* L12 LaTl3 (space group Pm-3m): PBEsol with spin–orbit coupling plasma energy 4.6 eV, root mean square Fermi speed 0.55 ×10⁶ m/s, coupling weighted logarithmic mean phonon energy 7.3 meV, coupling weighted root mean square phonon energy 8.5 meV, lambda times mean square phonon energy 48 meV², phonon energy below which half of lambda lies 7.1 meV
* Ba₂Ca(PO₄)₂ (space group #12), mobile holes (h⁺): HSE06 with spin–orbit coupling (remark: The holes are so heavy that they may hop rather than move in bands, which the calculation assumes) Seebeck coefficient at 900 K (doping 1e+18 per cm³) 843 μV/K, Seebeck coefficient at 900 K (doping 1e+19 per cm³) 644 μV/K, Seebeck coefficient at 900 K (doping 1e+20 per cm³) 446 μV/K, Seebeck coefficient at 900 K (doping 1e+21 per cm³) 248 μV/K